trigonal CuMn2O6 (P-31m, no. 162) was studied in HSE06, where its max. abs. magnetic moment per Mn atom (within atomic spheres) equals 2.61 μ_B, its max. abs. magnetic moment per Cu atom (within atomic spheres) equals 0.54 μ_B and its max. abs. magnetic moment per O atom (within atomic spheres) equals 0.12 μ_B.